Co5Ni4 [I4/mmm], (110) surface by DFT-r2SCAN => E_vac − E_F 4.59 eV
ordered AgGa0.0625Al0.9375Se0.5S1.5 [P1] by r2SCANh => magnetic moment 0.00 μ_B/atom
NiCu5 [Cmmm] by DFT-r2SCAN => volume 11.2 Å^3/atom
Zr2ReIn [Fm-3m] by DFT-r2SCAN => volume 19.8 Å^3/atom
Ta4Nb8O28ClF3 [Cmmm] by DFT-HSE06 => enthalpy of formation -2.78 eV per atom
Ho2TeS2 [Immm] by r2SCAN, of the electrons alone, at long wavelengths => n 2.492, birefringence 0.317
Sr2YTaO6 [P21/c] by r2SCAN+rVV10 => crystallographic density D_x 6.43 g/cm3, energy relative to competing phases -49 meV per atom, cohesive energy 6.90 eV per atom
Ca2TiPt7As2P [I-4m2], (001) surface by the study of adsorption in HSE06 (starting from r2SCAN's structures) => HSE06 adsorption energy of CO -1.298 eV
Sr16Cu7NiO28 [P1] by r2SCAN+U (remark: the magnetic order is undecided) => largest atom-resolved magnetic moment 0.94 μ_B, J_s 0.02 T, energy advantage of parallel spin alignment over the best alternative arrangement -0.1 meV per magnetic atom
LiAlGeSe4 [I-4] by DFT-r2SCAN => volume 24.9 Å^3/atom
Zn2ScSbO6 [R3] by DFT-HSE06 => enthalpy of formation -2.05 eV per atom
Pd4Te3Br4 [P-1], (011) surface by HSE06, as a correction to r2SCAN+rVV10 => ionisation energy (IE) of the most stable crystal face calculated with HSE06 6.43 eV, HSE06 electron affinity 5.07 eV
Sr3FeN3 [P63/m] by DFT-r2SCAN => magnetic moment 0.00 μ_B/atom
ordered Mg0.75Zn0.25Se [P-43m] by DFT-r2SCAN => calculated minimum direct energy gap 2.80 eV
durangite (NaAl(AsO4)F) by DFT-r2SCAN => bulk modulus B 106 GPa
In2GeTe [I-42d] by HSE06+D3 => calculated minimum direct energy gap 0.65 eV, calculated E_g^SOC 0.47 eV, crystallographic density D_x 5.71 g/cm3, energy relative to competing phases 47 meV per atom
Pr3Au5In [Amm2] by DFT-r2SCAN => bulk modulus B 88 GPa
ZrRh3Ge2 [P63/mmc], (11-20) surface by DFT-r2SCAN => E_vac − E_F 4.67 eV
Sc2MnOs3 [P63/mmc] by DFT-r2SCAN => enthalpy of formation -0.43 eV per atom
Ag16Mg7BeGe8O32 [I-4], no spin by DFT-r2SCAN => enthalpy of formation -1.48 eV per atom
rock-salt MnN, (100) surface by RPBE => RPBE adsorption energy of H 0.07 eV, RPBE adsorption energy of OH 0.49 eV, E_ads(H) − E_ads(OH) (RPBE) -0.43 eV
V6SnAs [Pm-3] by DFT-r2SCAN => bulk modulus B 189 GPa
chalcopyrite AuInTe2 by r2SCAN+rVV10 => enthalpy of formation -0.25 eV per atom
Sc3MgN [Pm-3m], (210) surface by DFT-r2SCAN => E_vac − E_F 3.01 eV
BaGa(BO3)F2 [P63/m], (11-24) surface by DFT-r2SCAN => surface energy σ 0.88 J/m^2
NaCl-type BaPo by r2SCAN+rVV10 => calculated electronic band gap 1.74 eV
Co28Al [I-43m], Sb in dilute solid solution by DFT-r2SCAN => enthalpy of solution of Sb 0.68 eV, dissolution energy of antimony at saturation 0.87 eV, ΔV_rel(Sb) 6.3 Å^3
C6H12O [Pc] by DFT-HSE06 => calculated electronic band gap 7.16 eV
Pr3P2 [R-3m] by r2SCAN+D4 (remark: 4f moments left out) => magnetic moment 0.00 μ_B/atom
CuMn6(P3O10)(P2O7)2 [P21/m], neutral oxygen vacancy defect (VO), O-rich by r2SCAN+U => defect formation enthalpy ΔH_f 3.63 eV
BeGeN2 [I-42d] by DFT-r2SCAN => enthalpy of formation -0.76 eV per atom
Fe7Al [I4/mmm], (112) surface by DFT-r2SCAN => E_vac − E_F 4.17 eV